First-principles data

Ca₂IrZn₃Ga₄ (space group P4̄m2, tetragonal)
functional: DFT (r2SCAN)
DOS at the Fermi level (SOC included): 0.37 per eV per atom

La4CSe3 (space group P2/c)
functional: r2SCAN+rVV10
per-atom electron population of the occupied La(5d) states: 2.0
per-atom electron population of the occupied La(4f) states: 0.2
EF-referenced center of mass of the occupied La 4f partial DOS: -2.41 eV
per-atom electron population of the occupied C(2p) states: 3.2
EF-referenced center of mass of the occupied C 2p partial DOS: -1.63 eV
per-atom electron population of the occupied Se(4p) states: 4.5